ωB97M-V//r2SCAN+rVV10 predicts that the reaction N-H* + Hf(NEtMe)4 → N-Hf(NEtMe)3* + HNEtMe (Hf(NEtMe)4 = tetrakis(ethylmethylamido)hafnium) on Si(100)-(2×1), with one NH2 and one H on each dimer, and every NH2 on the same side of the row (1.18 nm² cell) (remark: r2SCAN+rVV10 missed its lab check on barriers; crowded by its periodic images) has a transition-state energy relative to the adsorbed state of 0.41 eV and a saddle-point energy relative to the isolated reactants of -0.71 eV.
rev-vdW-DF2//r2SCAN+rVV10 gives the reaction Cl* + HfCp(NMe2)3 → NMe2* + Hf(C5H5)Cl(NMe2)2 (HfCp(NMe2)3 = (cyclopentadienyl)tris(dimethylamido)hafnium) on HfO$_{2}$(-111) (monoclinic, chlorinated, terminal Cl 2.3/nm², bridging Cl 6.9/nm²) (1.31 nm² cell) (remark: r2SCAN+rVV10 missed its lab check on barriers; includes the strain of a crowded layer) a transition-state energy relative to the adsorbed state of 1.88 eV and a saddle-point energy relative to the isolated reactants of 1.22 eV.
HSE06-D3(BJ)//r2SCAN+rVV10 predicts that the reaction O-H* + SiH2I2 → O-SiH2I* + HI at a full inhibitor layer of (dimethylamino)trimethylsilane (bound by SiMe3(NMe2) + H* → SiC3H9* + C2H7N; 2.8 per nm²), less one molecule per cell, on amorphous SiO$_{2}$ surface bearing 4.1 OH groups per nm² (1.45 nm² cell) (remark: not checked against measurements; from a constrained structure, not a true saddle; one patch of a glass that a learned potential made; the slab has a lower form) has a saddle-point energy relative to the isolated reactants of 0.24 eV, a transition-state energy relative to the adsorbed state of 0.94 eV and a TS energy on the inhibited surface relative to that on the uninhibited surface, each at its best site of 0.15 eV.
transition-state theory on r2SCAN+rVV10 gives MoO2Cl2 adsorbed on a full inhibitor layer of butanethiol (bound by BuSH → C4H9S* + H*; 4.4 per nm²) on bare Pnma-NiSi(010) (b < a, c) (1.13 nm² cell) (remark: not checked against measurements; the slab has a lower form; with estimated vibrations) a log10(ν$_{des}$ / s⁻¹) for desorption of the intact molecule at 400 °C of 16.4.
rev-vdW-DF2//r2SCAN+rVV10 predicts that tris(tert-butoxy)(hydroxy)silane adsorbed on a full inhibitor layer of butanethiol (bound by BuSH → C4H9S* + ½ H2; 5.9 per nm²) on bare Mo(110) surface (1.54 nm² cell) (remark: not checked against measurements) has an adsorption energy of the intact molecule, negative when bound of -0.56 eV.
transition-state theory on optB88-vdW//r2SCAN+rVV10 gives tetrakis(dimethylamido)hafnium adsorbed on a full inhibitor layer of butylphosphonic acid (bound by BuPO3H2 + OH* → PC4H10O3* + H2O; 3.4 per nm²), less one molecule per cell, on model native oxide of Mo: a-MoO$_{3}$, 4.1 OH nm⁻² (1.46 nm² cell, gas at 10 Pa) (remark: not checked against measurements; its electronic state is in doubt; may be too low, as electrons probably enter the slab's coarsely sampled conduction band; one patch of a glass that a learned potential made; the reference layer relaxed to a lower form; with estimated vibrations) a base-10 logarithm of the equilibrium fractional coverage of the intact adsorbate at 250 °C, without reactions of 0.0.
transition-state theory on optB88-vdW//r2SCAN+rVV10 gives the reaction HfCp(OMe)3 → Hf(OMe)3* + C5H5* (HfCp(OMe)3 = (cyclopentadienyl)trimethoxohafnium) on disordered RuO2 layer on Ru(0001), with 3.8 OH per nm² (a model of ruthenium's native oxide) (1.57 nm² cell, gas at 10 Pa) (remark: r2SCAN+rVV10 missed its lab check on sticking probabilities; a lower path may exist; includes a change of the surface's moments; includes a rearrangement of the surface; its electronic state is in doubt; one patch of a glass that a learned potential made; the product can fall back, so it assumes a further step that takes 1 s; with estimated vibrations) a common logarithm of the net per-site reaction rate in s⁻¹ at 150 °C, competition from other reactions ignored of -5.9, a common logarithm of the net per-site reaction rate in s⁻¹ at 250 °C, competition from other reactions ignored of -2.4, a common logarithm of the net per-site reaction rate in s⁻¹ at 350 °C, competition from other reactions ignored of -1.4 and a common logarithm of the net per-site reaction rate in s⁻¹ at 450 °C, competition from other reactions ignored of -3.7.
rev-vdW-DF2//r2SCAN+rVV10 predicts that the reaction MoCl5 → MoCl5* (between the inhibitors) at a full inhibitor layer of 1,2-ethanedithiol (bound by ethanedithiol → C2H5S2* + ½ H2; 3.4 per nm²) on bare TiN(100) surface (1.78 nm² cell) (remark: not checked against measurements; other bonds change too; the inhibitors move aside, over an unknown barrier; the reference layer relaxed to a lower form) has a reaction energy before product desorption, relative to the separated reactants of -2.22 eV.